Calculated properties

- rhombohedral NaH6TeO6F (No. 146), neutral hydrogen self-interstitial (H_{i}), 30-atom host supercell: DFT (LDA) (remark: doubtful) total spin magnetic moment of the cell 0.001 Bohr magnetons, highest spin moment of any atom 0.000 Bohr magnetons